Calculated properties

Task: estimate the r2SCAN+rVV10 result for CsNa₂Sn₃Sb₃ (space group P3m1).
Answer: mean atomic volume 34.4 A^3/atom

Task: estimate the optB86b-vdW result for PdBi2 (space group I4/mmm).
Answer: formation energy from the elements -0.21 eV per atom